At the r2SCAN + spin-orbit coupling level, Tl₂PbGeS₄ (space group No. 14) shows an energy separation of the spin-split valence bands of 0.00 meV, a k-linear spin-splitting coefficient of the valence band of 0.00 eV Å, a spin splitting of the conduction band of 0.00 meV and a spin-splitting coefficient α for conduction electrons of 0.00 eV Å.
At the r²SCAN level, CaCo₂As₂ (space group No. 139) shows a colour parameter L* of 74, a CIELAB a* of 0.00, a b* value of 11 and a CIELAB chroma C* of 11.
According to r2SCAN+rVV10, CuInAt4 (space group I-4) has a CBM effective mass of 0.21 m₀.
According to r²SCAN, TiTaPd₆ (space group No. 123) has an absolute value of eQV_zz/h at the tantalum nucleus of 175 MHz and a highest NQR transition frequency for Ta of 37.4 MHz.